Calculated properties

intermetallic BaAg3Ga2 (No. 191) | r2SCAN | bulk modulus: 59 GPa